Simulation summary

With DFT-LDA, we obtain for intermetallic RhPt2Cu4Ni in I4/mmm (-0.5% biaxial strain parallel to (001)) a near-Fermi-level density of states (DOS, window half-width ≈ 0.2 eV) of 1.372 states/eV per atom.

Calculations on intermetallic RuIrCo in P3m1 (at a pressure of 12 GPa) with optB88-vdW yield a near-Fermi-level density of states (DOS, window half-width ≈ 0.2 eV) of 1.074 states/eV per atom, a spin polarization ratio near the Fermi energy of 4.25 % and a maximum local spin moment of 1.270 μB.